Formula; Space group; System; Theory; Remark; Surface energy [J/m2]
TaAg2; P6/mmm, hexagonal; (11-20) surface; r2SCAN; -; 1.75
Ba5V5O14; P-3m1; (10-10) surface; r2SCAN; -; 0.92
Al8As7P; F-43m, cubic; (331) surface; r2SCAN; may be polar; 1.12
KCoN; P21/c, monoclinic; (011) surface; r2SCAN; -; 0.42
Mn2Fe5Al; I4/mmm, tetragonal; (001) surface; r2SCAN; -; 2.43
Sc3Co8Sn; P3m1, trigonal; (0001) surface; r2SCAN; -; 1.68
RbLiMoO4; Cc; (010) surface; r2SCAN; -; 0.39
NaSrBr3; R-3, rhombohedral; (10-14) surface; r2SCAN; -; 0.20
ThCo2Sn2; P4/nmm, tetragonal; (103) surface; r2SCAN; -; 1.19
Mn6RhPt; P4/mmm, tetragonal; (112) surface; r2SCAN; -; 1.67
SrPd2Sb2; P4/nmm, tetragonal; (111) surface; r2SCAN; -; 0.74
Ca7Ge3N2; Cmmm, orthorhombic; (021) surface; r2SCAN; -; 0.90